BaSrAlGe (Amm2) | PBEsol | bulk modulus 30 GPa
ordered AuIn0.5Al0.5Te2 (I-4, tetragonal) | HSE12+SOC | computed lowest direct band-gap energy E_dir 0.622 eV
AlNiMo (P-6m2, hexagonal) | HSE06 (remark: doubtful; without LO-TO splitting) | highest optical phonon frequency at Γ 371 cm^-1
AlGa2 (C2/m, monoclinic) | HISS+SOC | DOS within ~0.2 eV of EF 0.274 states/eV per atom | avg. Fermi velocity vF 14.86 10⁵ m/s
Mg2BaS3 (P-3m1, trigonal) | r²SCAN | volume 22.0 Å³ per atom
ordered Ga0.5Al0.5BAs2 (Amm2, orthorhombic) | r²SCAN | conduction-band effective mass 0.23 mₑ
Ga2ZnSe4 (P-42m, tetragonal) | TM | computed band-gap energy 1.54 eV; vs experiment: Ga2ZnSe4 (phase not stated): band gap = 2.2 eV (298 K, approximate)
Pt3GeSi2 (C222) | HSE06 (remark: doubtful) | volume 16.0 Å³ per atom
In7PAs6 (R3m), -2% uniaxial strain along [11-20] | SevenNet-0+D3(BJ) (machine-learned potential) | strain energy 2.036 meV atom⁻¹ | tension-positive uniaxial stress -1.149 GPa
Mn3W3Si2 (R32) | PBEsol | DOS within ~0.4 eV of EF 0.846 states/eV per atom | G_VRH 126.8 GPa | VRH-averaged elastic modulus E 331.4 GPa | highest Γ-point phonon frequency of the simulation cell 357.1 cm^-1 | mixing energy relative to Mn3Si and W3Si in the Pm-3n structure 6.586 meV atom⁻¹ | Poisson's ratio (Voigt–Reuss–Hill average) 0.307
ordered RbCl0.25Br0.75 (Pm-3m, cubic), +2.4% strain applied along the [110] axis | DD-RSH-CAM | computed lowest direct band-gap energy E_dir 7.837 eV
Ga5N3As2 (R3m) | r²SCAN | volume 15.5 Å³ per atom
Sn2ZnBeAs4 (I-4, tetragonal) | PBEsol | Debye temperature ΘD from the average sound velocity 303.4 K
CdLiRbS2 (P3m1, trigonal), lattice parameters set to CsLiCdS2 values | TPSSh | computed lowest direct band-gap energy E_dir 2.366 eV
Pb4Hg2Se4TeS (Cm), on the lattice of Cd4Hg2Se4TeS | AM05 (remark: doubtful: the gap is so narrow that the bands may be crossed or inverted) | computed band-gap energy 0.13 eV
CsClF6 (R-3m, rhombohedral), -1% strain applied along the [11-20] axis | HISS | computed band-gap energy 5.19 eV
Ni2SiO4 (Fd-3m, cubic), +3% (111) biaxial strain | PBEsol+DMFT | computed band-gap energy 5.54 eV
MoK3O3F3 (R3, rhombohedral) | HSE06+BSE | lowest direct exciton binding energy 3.479 eV | photon energy of the first optically allowed exciton resonance 3.619 eV
Nb2Ti (Cmmm, orthorhombic) | PET-MAD-S 1.6 (machine-learned potential) | lowest Γ-point phonon frequency excluding acoustic modes (imaginary reported as negative) 58.34 cm^-1
WBaO4 (I4_1/amd, tetragonal) | LDA | relative total energy (I41/a phase taken as zero) 57.44 meV atom⁻¹
Nb3TaCN (Imm2, orthorhombic) | r²SCAN (remark: doubtful) | electrical resistivity at 300 K 149.3 micro-ohm cm
RuIr5 (P4/mmm, tetragonal) | LDA (VWN) | computed band-gap energy 0.00 eV
CaWO4 (P2/c) | HSE06 | computed lowest direct band-gap energy E_dir 5.303 eV
AuMg2Sr (Cmcm, orthorhombic) | HSE06 (remark: without LO-TO splitting) | highest optical phonon frequency at Γ 229 cm^-1
SrAu4As2 (R-3m, rhombohedral) | PBEsol | bulk modulus 79 GPa
wurtzite MnO (P63mc) | HSE06 (remark: not the ground state) | lowest Γ-point phonon frequency excluding acoustic modes (imaginary reported as negative) 104.4 cm^-1
ordered In0.25Al0.75N (Amm2, orthorhombic), -0.8% strain applied along the [100] axis | PET-OMat-S (machine-learned potential) | volume 11.9 Å³ per atom
half-Heusler ZrIrAs (F-43m) | PBE0 | computed lowest direct band-gap energy E_dir 1.753 eV
NiAgRu2 (P4mm, tetragonal) | RPA@r²SCAN | E_form 0.28 eV atom⁻¹
In2GaBAs4 (P3m1, trigonal) | r²SCAN (remark: without LO-TO splitting) | highest optical phonon frequency at Γ 593 cm^-1
ordered Ge0.7Si0.3 (R3m, rhombohedral), (11-20) biaxial strain, ε∥ = +2.4%, ε⊥ = 0 | HSE06 | computed lowest direct band-gap energy E_dir 0.954 eV | strain energy 15.25 meV atom⁻¹ | avg. in-plane stress (+ = tension) 4.386 GPa
ordered Cd0.25Zn0.75S (P-4m2, tetragonal) | LDA | volume 19.8 Å³ per atom